Computed values

[RPBE] triclinic Mg1 Si1 in P-1, triclinic, (010) facet, 5.8-Å-thick slab (remark: doubtful: it includes the strain energy of another functional's geometry): surface energy γ = 0.7 J m-2
[PET-OMat-S (machine-learned potential)] tetragonal ordered PbS0.5Se0.5 in P4/nmm, tetragonal, (100) facet, 4.2-Å-thick slab: surface energy γ = 0.2 J m-2
[SevenNet-0 (machine-learned potential)] alpha-GeTe in R3m, (11-20) surface, 6.3 Å film: surface energy γ = 0.3 J m-2
[GGA-PBE] tetragonal N3 Sc2 Y1 in I4/mmm, tetragonal, (110) facet, 9.3-Å-thick slab (remark: doubtful: it includes the strain energy of another functional's geometry): surface energy γ = 0.9 J m-2
[PET-OMat-S (machine-learned potential)] rhombohedral Ca1 Ge2 Mg1 Si2 in R3m, rhombohedral, (11-20) facet, 3.8-Å-thick slab: surface energy γ = 0.7 J m-2
[PET-MAD-S 1.6+D3(BJ) (machine-learned potential)] monoclinic ordered Hf0.5Zr0.5O2 in P21, monoclinic, (001) facet, 10.5-Å-thick slab: surface energy γ = 3.1 J m-2
[DFT-LDA] β-GaAlO3, (100) facet, 17.5-Å-thick slab (remark: doubtful: it includes the strain energy of another functional's geometry): surface energy γ = 1.0 J m-2
[GGA-PBE] L12 Ag3Au in Pm-3m, cubic, (111) facet, 4.7-Å-thick slab (remark: doubtful: it includes the strain energy of another functional's geometry): surface energy γ = 0.7 J m-2